DFT results

1. Zr4Al3 (P6/mmm), Al vacancy: DFT-r2SCAN (remark: this method missed its lab check on diffusion in compounds) effective formation energy (stoichiometric crystal at 300 °C) 2.11 eV
2. Sc adatom on Al-terminated L12 Al3Sc(210), ideal bulk truncation, energetically most favorable termination: DFT-PBEsol (remark: not checked against measurements; uses lower magnetic states in which it wasn't relaxed; this ideal face wouldn't be stable in equilibrium) effective formation energy (against the bulk, stoichiometric crystal at 300 °C) 0.01 eV
3. Al2Cu (No. 140), Cu self-interstitial: DFT-r2SCAN (remark: not checked against measurements) effective formation energy (stoichiometric crystal at 300 °C) 1.23 eV
4. the Ta adatom on Si/Ta-terminated CuAl2-type Ta2Si(101), ideal cut, lowest-energy termination: DFT-r2SCAN (remark: not checked against measurements; its lowest form is Ta on Si's site plus Si adatom; this ideal face wouldn't be stable in equilibrium) effective formation energy (against the bulk, stoichiometric crystal at 300 °C) 0.31 eV